formula  symmetry  case  functional  remark  result
ZrSiO₄  I4₁/amd, tetragonal  complex of a F substitutional on O and a La substitutional on Zr (F_{O}–La_{Zr}), charge 0, atom: O with 1 Si at 1.60 Å, 1 Zr at 2.17 Å and 1 La at 2.31 Å, 2.3 Å from the defect  PBEsol ΔSCF on r2SCAN geometries  such values missed their lab check  change in oxygen 1s binding energy from its perfect-crystal value -0.36 eV
non-crystalline In–Ga–Zn oxide with [In]:[Ga]:[Zn] = 3:2:1  -  O atom (neighbours Ga at 2.02 Å (which has 5 O), In at 2.09 Å (5 O), In at 2.12 Å (4 O), In at 2.35 Å (6 O)), defect-free quenched configuration #5  r2SCAN ΔSCF  not checked against measurements; a learned potential made the glass  O 1s core-level binding energy shift relative to the O average in the defect-free film -0.11 eV